Computed values

HSE06 run on TiGe (Cmcm), (001) surface, 16.5 Å film finished: D(E) averaged from about 0.2 eV below to about 0.2 eV above EF = 0.342 states/eV per atom
r2SCAN run on Co2CuAl4 (I4/mmm), (101) surface, 11.0 Å film finished: D(E) averaged from about 0.2 eV below to about 0.2 eV above EF = 0.587 states/eV per atom, spin polarization around the Fermi energy = -28.02 %, maximum local spin moment = 1.804 μ_B
BLYP run on Sr6MgAg (I4/mmm) finished: D(E) averaged from about 0.2 eV below to about 0.2 eV above EF = 0.879 states/eV per atom
optB88-vdW run on CrNi4 (I4/m), (100) surface, 8.3 Å film (remark: doubtful) finished: D(E) averaged from about 0.2 eV below to about 0.2 eV above EF = 1.354 states/eV per atom
HSE06 run on Ga4NP2As (P3m1) finished: D(E) averaged from about 0.2 eV below to about 0.2 eV above EF = 0.036 states/eV per atom
LDA run on MoReS2Se2 (Pm), 2D sheet, 1-layer slab finished: D(E) averaged from about 0.2 eV below to about 0.2 eV above EF = 0.523 states/eV per atom
PBEsol run on NbWB (Cmcm) finished: D(E) averaged from about 0.2 eV below to about 0.2 eV above EF = 0.323 states/eV per atom
PBEsol run on CrV2MoN4 (P3m1) finished: D(E) averaged from about 0.2 eV below to about 0.2 eV above EF = 0.440 states/eV per atom, G_VRH = 264.2 GPa, E_Hill = 639.7 GPa, elastic tensor component C11 = 657.3 GPa, elastic tensor component C12 = 169.5 GPa, elastic tensor component C13 = 208.7 GPa
PBEsol run on L12 Fe3Ni (Pm-3m), (111) surface plane, 8.0 Å thick film (remark: doubtful) finished: D(E) averaged from about 0.2 eV below to about 0.2 eV above EF = 1.292 states/eV per atom
HSE06 run on Ru4FeGa5 (P4/mmm), (101) surface plane, 11.7 Å thick film finished: D(E) averaged from about 0.2 eV below to about 0.2 eV above EF = 0.285 states/eV per atom, spin polarization around the Fermi energy = 1.21 %, maximum local spin moment = 3.040 μ_B
SCAN+rVV10 run on TiBi (P4/nmm) finished: D(E) averaged from about 0.2 eV below to about 0.2 eV above EF = 0.752 states/eV per atom, mean magnitude of the group velocity on the Fermi surface = 4.270 10⁵ m/s
HSE06 run on Fe2PtNi (I4/mmm), (100) surface plane, 7.3 Å thick film finished: D(E) averaged from about 0.2 eV below to about 0.2 eV above EF = 0.315 states/eV per atom, spin polarization around the Fermi energy = -36.36 %, maximum local spin moment = 3.474 μ_B
HSE06 run on PtAu4 (I4/m), (101) surface, 6.9 Å film finished: D(E) averaged from about 0.2 eV below to about 0.2 eV above EF = 0.251 states/eV per atom
HSE06 run on Nb2Sn3 (Cmce), (001) surface plane, 7.1 Å thick film finished: D(E) averaged from about 0.2 eV below to about 0.2 eV above EF = 0.421 states/eV per atom
HSE06 run on NbSn2 (I4/mmm) finished: D(E) averaged from about 0.2 eV below to about 0.2 eV above EF = 0.310 states/eV per atom, mean magnitude of the group velocity on the Fermi surface = 7.316 10⁵ m/s
PBEsol run on SbAs2Se6 (C2/c), (110) surface, 15.8 Å film (remark: doubtful) finished: D(E) averaged from about 0.2 eV below to about 0.2 eV above EF = 0.241 states/eV per atom
PBEsol run on L12 TiAl3 (Pm-3m), (111) surface, 4.6 Å film (remark: doubtful: the average over energy may be far from the value at the Fermi level itself, and can even change the other way) finished: D(E) averaged from about 0.2 eV below to about 0.2 eV above EF = 0.944 states/eV per atom
PBEsol run on HfTiNbSn (P4mm), (110) surface, 12.3 Å film finished: D(E) averaged from about 0.2 eV below to about 0.2 eV above EF = 0.998 states/eV per atom
PBEsol run on Hf2S3 (C2/m) finished: D(E) averaged from about 0.2 eV below to about 0.2 eV above EF = 0.389 states/eV per atom
HSE06 run on Pt2PdB (Cmcm), (110) surface, 9.7 Å film finished: D(E) averaged from about 0.2 eV below to about 0.2 eV above EF = 0.398 states/eV per atom
HSE06 run on PtVMoSe6 (Cm) finished: D(E) averaged from about 0.2 eV below to about 0.2 eV above EF = 0.228 states/eV per atom
PBEsol+SOC run on Hf2VPt (P4/mmm), (110) surface plane, 9.2 Å thick film (remark: doubtful: the run may have ended in a false, metastable or unconverged electronic or spin state) finished: D(E) averaged from about 0.2 eV below to about 0.2 eV above EF = 1.438 states/eV per atom, maximum local spin moment = 0.001 μ_B
r2SCAN run on LaCo2SiP (I4mm), (100) surface plane, 5.9 Å thick film finished: D(E) averaged from about 0.2 eV below to about 0.2 eV above EF = 0.546 states/eV per atom, spin polarization around the Fermi energy = -2.72 %, maximum local spin moment = 0.485 μ_B
HSE06 run on Nb4ZnSi (P4/mcc), (101) surface plane, 7.8 Å thick film finished: D(E) averaged from about 0.2 eV below to about 0.2 eV above EF = 0.573 states/eV per atom
mBEEF run on HfAuN (I4/mmm), (100) surface plane, 7.7 Å thick film (remark: doubtful) finished: D(E) averaged from about 0.2 eV below to about 0.2 eV above EF = 0.349 states/eV per atom
PBEsol run on BaCoF6 (R-3m) finished: D(E) averaged from about 0.2 eV below to about 0.2 eV above EF = 0.852 states/eV per atom, spin polarization around the Fermi energy = -99.98 %, maximum local spin moment = 0.744 μ_B
r²SCAN+SOC run on HfNb2Sn (P2_1/m), (100) surface plane, 4.2 Å thick film finished: D(E) averaged from about 0.2 eV below to about 0.2 eV above EF = 1.209 states/eV per atom
PBEsol run on V2MoSi (Ama2), (110) surface plane, 7.7 Å thick film finished: D(E) averaged from about 0.2 eV below to about 0.2 eV above EF = 0.942 states/eV per atom
r2SCAN run on Sc2TeSe (R-3m), (11-20) surface plane, 13.8 Å thick film finished: D(E) averaged from about 0.2 eV below to about 0.2 eV above EF = 0.613 states/eV per atom
PBEsol run on FeCo4, thin (0001)-oriented layer, approximately 8 Å thick, {111} in cubic notation, with platinum replacing the outermost cobalt finished: D(E) averaged from about 0.2 eV below to about 0.2 eV above EF = 0.901 states/eV per atom, spin polarization around the Fermi energy = -36.20 %, maximum local spin moment = 2.551 μ_B
optB88-vdW run on ScRh6Ga5 (Cmmm), (010) surface plane, 19.2 Å thick film finished: D(E) averaged from about 0.2 eV below to about 0.2 eV above EF = 0.341 states/eV per atom
PBEsol run on MoCo8 (I4/mmm), (001) surface, 3.5 Å film finished: D(E) averaged from about 0.2 eV below to about 0.2 eV above EF = 1.512 states/eV per atom, spin polarization around the Fermi energy = -44.75 %, maximum local spin moment = 1.493 μ_B